Simulation summary

* cesium bismuth oxide CsBiO2 (space group C2/c), neutral oxygen vacancy, 32-atom cell: HISS computed widest gap near the Fermi level 1.930 eV, computed gap between filled and empty levels 1.930 eV
* hafnium titanium nitride Hf5TiN6 (space group R32), substitutional lead on the hafnium site (site 1 of 2), 1 in 20: r²SCAN+rVV10 density of states within about 0.4 eV of the Fermi level 0.270 states/eV per atom